Task: estimate the r²SCAN result for InAlGa2As3Sb [Cm, No. 8] ((100) in-plane biaxial strain of +1%).
Answer: longest Al–X distance (X = first-shell neighbor) 2.631 Å and lattice strain perpendicular to the (100) planes -0.480 %

Q: What does r²SCAN give for AlBNP [Pmm2] (+1.2% uniaxial strain along [001])?
A: The longest Al–X distance (X = first-shell neighbor) is 1.913 Å and the average strain perpendicular to the loading direction is -0.321 %.